Within revTPSS, orthorhombic LaAu in Pnma is found to have an E_form of -0.7 eV per atom.